Computed values

| Formula | Space group | System | Method | Result |
|---|---|---|---|---|
| Sc$_3$Co$_4$P$_4$ | Immm, #71 | - | GGA-PBEsol | calculated electronic band gap 0.00 eV |
| Hf$_3$FeCo$_8$ | R3m, #160 | - | r2SCAN meta-GGA | magnetic moment 1.07 μ_B/atom |
| HfTi$_2$N$_2$ | R$\bar{3}$m, #166 | - | r2SCAN meta-GGA | enthalpy of formation -1.61 eV per atom |
| Cs2In2(Te4O10)(TeO3)2 | P-1 | - | r2SCAN meta-GGA | density ρ 5.26 g cm⁻³; E$_{hull}$ (compound itself excluded from the hull) -13 meV/atom; E$_{coh}$ 3.90 eV per atom |
| YMg$_{12}$ | I4/mmm, #139 | - | r2SCAN meta-GGA | average interband ε$_2$ from 800 to 2500 nm 62.9; mean absorption cross section per unit volume of a small sphere in water at wavelengths from 700 to 1350 nm 2.5 μm² per μm³; mean absorption cross section per unit volume of a small sphere in water at wavelengths from 400 to 700 nm 8.4 μm² per μm³ |
| KAu$_3$Sn$_3$ | Pmmn, #59 | - | r2SCAN, from the optical spectrum | plasma frequency ω$_p$ of the free electrons 4.26 eV |
| Ni$_{15}$Ti$_4$O$_{24}$ | P$\bar{3}$m1, #164 | temperature: 300, grain: 1 | r2SCAN+U | four-phonon contribution to the total scattering rate of heat-carrying phonons at 300 K (BTE, r2SCAN+U) 3.1 %; phonon mean free path at 50% cumulative lattice thermal conductivity at 300 K (BTE, r2SCAN+U) 136.9 nm |
| BaYCuS$_3$ | Cmcm, #63 | - | r2SCAN meta-GGA | magnetic moment 0.00 μ_B/atom |
| LaCu2In2 | P21/m | no spin | r2SCAN+rVV10 | density ρ 7.76 g cm⁻³; E$_{coh}$ 3.93 eV per atom; density of states at the Fermi level 0.63 per eV per atom |
| Mn3NiMgO8 | R-3m | - | r2SCAN+U | maximum local moment m$_{max}$ 2.69 μ_B; magnetic polarization J 0.58 T; energy of the lowest non-ferromagnetic order relative to the ferromagnetic state -16 meV per magnetic atom |
| Ir$_2$S$_3$ (diiridium trisulfide) | Pbcn, #60 | - | AMSET (on HSE06's bands) | electron drift mobility in the photodiode 201.9 cm²/(V s); μ$_p$ in the photodiode 339.7 cm²/(V s) |
| Ag$_2$GeTeO$_6$ | R3, #146 | - | r2SCAN meta-GGA | enthalpy of formation -1.03 eV per atom |